Simulation summary

amorphous InGaZnO4 cooled from the melt at 270 K/ps, Ga atom (bonded to 4 O; 2.98 Å from the defect) at an O vacancy (charge +2; the missing O was bonded to 1 In, 1 Ga and 1 Zn; nearest metals Zn at 2.1 Å, In at 2.5 Å, Ga at 3.0 Å, Ga at 3.1 Å and Ga at 3.5 Å) by HSE06 on r²SCAN geometries (remark: such values missed their lab check; a learned potential made the glass) -> quadrupole coupling C_Q of ⁷¹Ga 15.8 MHz
In-Ga-Zn oxide (amorphous, 1:1:4 metal atomic ratio), Ga atom (neighbours O at 1.83, 1.83 and 1.85 Å; H at 1.69 Å; nearest metal Zn at 2.91 Å; 1.69 Å from the defect) at an O vacancy holding two H (charge +2; as one H on metal and a hydroxyl; the missing O was bonded to 1 Ga and 2 Zn; nearest metals Ga at 1.8 Å, Zn at 1.9 Å, Zn at 2.9 Å, Ga at 3.3 Å and Zn at 3.4 Å) by r2SCAN meta-GGA (remark: such values missed their lab check; a learned potential made the glass) -> quadrupole coupling C_Q of ⁷¹Ga 11.9 MHz, field-gradient asymmetry η 0.41